{"compound": "IrRh2Al3", "space_group": "C2/m", "system": "-3.6% biaxial strain in the (001) plane, other dimensions held", "method": "DFT (PBEsol)", "mean distance to the closest neighbouring atom [angstrom]": 2.487, "shortest Rh–neighbor distance in the first coordination shell [angstrom]": 2.487, "d_max from Rh to its first coordination shell [angstrom]": 2.555}
{"compound": "Nb₂CN", "space_group": "Imm2", "system": "+3% biaxial strain in the (010) plane, other dimensions held", "method": "DFT (PBE)", "mean distance to the closest neighbouring atom [angstrom]": 2.265, "shortest C–neighbor distance in the first coordination shell [angstrom]": 2.276, "d_max from C to its first coordination shell [angstrom]": 2.319}
{"compound": "Hf₄C₃Si", "space_group": "P6₃/mmc", "system": "on the lattice of Ta4C3Si", "method": "r2SCAN meta-GGA", "mean distance to the closest neighbouring atom [angstrom]": 2.251, "average first-shell bond length around the Hf site [angstrom]": 2.225}
{"compound": "Mn₂AuSi", "space_group": "P4/mmm", "method": "DFT (PBEsol)", "mean distance to the closest neighbouring atom [angstrom]": 2.523, "cell length a [angstrom]": 2.722, "cell parameter along the c axis [angstrom]": 7.046, "average of the 14 shortest interatomic distances from the Si site [angstrom]": 2.685}